Simulation summary

Formula, Space group, Case, Functional, Remark, Defect formation energy [eV]
AgIn₃, Pm3̄m, "neutral In vacancy (10-fold site), in the indium-rich limit, using a cell of 24 atoms", DFT (PBEsol), doubtful, 0.22
Hf10In3Sb3, P-62m, "neutral O interstitial, 32-atom cell, from the pure elements", N12, doubtful: it includes the strain energy of another functional's geometry, -4.76